Calculated properties

Crystal; Space group; Method; Remark; Result
monoclinic MoH₂F₈; C2; r2SCAN+rVV10; -; magnetic moment 0.00 μ_B/atom
InSe; C2/m; G0W0 from r2SCAN (with r2SCAN's spin-orbit coupling added); -; "calculated Eg^dir (G0W0+SOC) 2.33 eV; calculated energy of the minimum direct gap above Eg in G₀W₀ with SO coupling 0.03 eV"
GeV2S5; P-1; r2SCAN+rVV10; -; volume per atom 19.5 Å3/atom
ScTiFe2; Cmcm; GGA-PBEsol; the magnetic order is undecided; magnetic moment 0.08 μ_B/atom